Calculated properties

URuSi in Pnma, Lu substituting for U, 1 in 8 by DFT (PBEsol) (remark: doubtful: the cells may be in different spin or electronic states, so their differences needn't come from the stated change) => density of states within about 0.4 eV of the Fermi level 1.356 states/eV per atom